Calculated properties

When the aqueous conversion of [Hf(C2H5NO2)(OH)2(H2O)3]²⁺ (distorted pentagonal bipyramidal, singlet, ligand bound by 2 carboxyl O, protonated at amine N) to [Hf(C2H5NO2)(OH)2(H2O)5]²⁺ (dodecahedral, singlet, ligand bound by 1 carboxyl O, protonated at amine N) (balanced by liquid water; ligand, in any protonation state: glycinate) is calculated with LC-ωPBE-D3(BJ)/SMD//B3LYP-D4 with no outer waters (remark: not checked against measurements), the standard Gibbs energy change at 25 °C is 35.8 kJ mol⁻¹.
We ran DFT (r2SCAN) on a Ga atom (bonded to 4 O at 1.81 to 1.87 Å) (the higher in coupling of 2 such) in a-InGaZnO₄ (quenched sample no. 4, free of defects) (remark: such values missed their lab check; a learned potential made the glass) and found that its C_Q(⁷¹Ga) is 17.2 MHz and its quadrupolar asymmetry parameter ηQ is 0.66.
We ran transition-state theory on r2SCAN+rVV10 on the reaction O-H* + MoCl5 → O-MoCl4* + HCl at a full inhibitor layer of butylphosphonic acid (bound by BuPO3H2 + OH* → PC4H10O3* + H2O; 5.6 per nm²), less one molecule per cell, on Cu₂O(100) surface bearing 5.6 bridging OH groups per nm², representing the native oxide of copper (1.43 nm² slab cell, gas phase at 10 Pa) (remark: not checked against measurements; a higher saddle may lie on the way; a surface atom is drawn up, over an unknown barrier; an unconfirmed saddle; its electronic state is in doubt; the adsorbed precursor is ionized, so this holds only at about one per cell; the reference layer relaxed to a lower form; with estimated vibrations) and found that its log10 of the site-normalized net reaction rate in s⁻¹ at 250 °C, with competing channels neglected is -6.1, its log10 of the site-normalized net reaction rate in s⁻¹ at 400 °C, with competing channels neglected is -4.1 and its log10 of the site-normalized net reaction rate in s⁻¹ at 550 °C, with competing channels neglected is -2.8.
When HfO₂ with tantalum on 12.5% of its cation sites and charge-compensating vacancies on 3.12% of its cation sites, in the polar orthorhombic Pca2_1 phase (0 GPa, Hf₂₇Ta₄O₆₄ quasirandom supercell, single configuration) is calculated with hybrid DFT (HSE06), the direction-averaged clamped-strain static permittivity is 22.9, the clamped static relative permittivity along a (long axis) is 19.7, the κ along b (static, fixed strain) is 25.5 and the static relative permittivity εr along the polar c-axis at constant strain is 23.6.
We ran r2SCAN+rVV10 on isolated Li atom on a suspended pristine GaS monolayer (remark: not checked against measurements) and found that its Eb for penetration through the sheet, from the landing site is 1.16 eV.
When tetrakis(tert-butoxo)hafnium adsorbed on a full inhibitor layer of butylphosphonic acid (bound by BuPO3H2 → PC4H10O3* + ½ H2; 5.7 per nm²) on pristine Ru(0001) (surface cell area 1.57 nm²) is calculated with optB88-vdW//r2SCAN+rVV10 (remark: not checked against measurements; the reference layer relaxed to a lower form), the non-dissociative adsorption energy (negative if bound) is -1.10 eV.
We ran DFT (r2SCAN) on Oᵢ migration in TiAlN₂ (I4₁/amd) (stable configuration: substitutional O on the N sublattice plus the ejected N atom) (remark: not checked against measurements; by separate channels that join only at a higher energy) and found that its diffusion barrier in the (001) plane without zero-point correction is 2.34 eV and its (001) in-plane migration barrier with zero-point correction is 2.33 eV.
We ran r2SCAN ΔSCF on r2SCAN+rVV10 geometries on an F atom (bonded to Si of the surface; accepting an H bond from F) of reacted XeF2 (split into Xe (with no bond to the surface), HF (with H from the slab, with no bond to the surface) and F (on Si)) on 4H-SiC(0001), with one H on each top Si atom (coverage 1.02 per nm²) (remark: not checked against measurements; other products may be lower) and found that its F 1s CLS vs. Xe-bonded F in gas-phase XeF₂ is 0.02 eV, its initial-state contribution to the fluorine 1s chemical shift from fluorine bonded to xenon in XeF₂ vapour is 0.87 eV and its core-hole screening part of the F 1s CLS relative to F bonded to Xe in an isolated XeF₂ molecule is -0.85 eV.
We ran HSE06 on r2SCAN+rVV10 geometries on Al-doped monoclinic Hf₀.₅Zr₀.₅O₂ (P21/c) with Al on 6.25% of cation sites and charge-compensating vacancies on 1.56% of O sites (polar-phase (111) in-plane lattice, ε∥ = +2%, this phase in its lowest-energy epitaxial orientation, single quasirandom Hf₁₅Zr₁₅Al₂O₆₃ supercell) (remark: not checked against measurements) and found that its calculated band-gap energy (counting any defect levels) is 5.45 eV.
When interstitial H next to interstitial O in HfZrO4 (Pc) (polar orthorhombic phase, Hf and Zr in alternate (001) planes, charge -1, on the O site with 2 Hf at 2.04 to 2.14 Å and 1 Zr at 2.17 Å, atom: Zr with 8 O at 2.06 to 2.31 Å, 2.2 Å from the defect) is calculated with PBEsol ΔSCF on r2SCAN geometries (remark: such values missed their lab check, which had only other elements), the Zr 3d binding energy shift with respect to the pristine bulk is -0.30 eV.
When wurtzite Al₀.₇₅Sc₀.₂₅N doped with 8.33% La on the cation sites ((0001) epitaxial film, +1% biaxial strain, alloy modeled by one Al₃₂Sc₁₂La₄N₄₈ SQS, polarization reversal of 48 formula units along the lowest path found without constraints) is calculated with DFT (r2SCAN) (remark: not checked against measurements), the energy barrier for polarization reversal is 53.4 meV per formula unit.
We ran ωB97M-V//ωB97X-D3(BJ) on gaseous Mo(NtBu)(NMe2)2 (name: (tert-butylimido)bis(dimethylamido)molybdenum) (remark: a ground state's spin is unsure) and found that its multiplicity of the electronic ground state is 1.
We ran RPBE on an Alᵢ center in rhodium aluminide (Pm-3m) (remark: not checked against measurements) and found that its effective energy of formation of the defect at 300 °C, stoichiometric crystal is 7.09 eV.
When NH₂N_ads on molybdenum (110) is calculated with r2SCAN+rVV10//rev-vdW-DF2 (remark: the same calculation in rev-vdW-DF2 missed its lab check), the formation energy relative to NH₃(g) and H₂(g) is -0.26 eV.
When SiI₃CH₃ adspecies on the Si termination of Mo₃Si(110) is calculated with detailed balance with unit sticking on rev-vdW-DF2 (remark: this method missed its lab check on binding energies), the log10(kd/s⁻¹) for desorption at 200 °C is -4.9, the log10(kd/s⁻¹) for desorption at 300 °C is -1.1 and the log10(kd/s⁻¹) for desorption at 400 °C is 1.6.
We ran RPBE//rev-vdW-DF2 on N2 adsorbed on Sc/Si-terminated ScSi(010) (axes c < a < b) (remark: the same calculation in rev-vdW-DF2 missed its lab check) and found that its adsorption energy E_ads (negative = bound) is -0.24 eV and its formation energy relative to NH₃(g) and H₂(g) is 1.37 eV.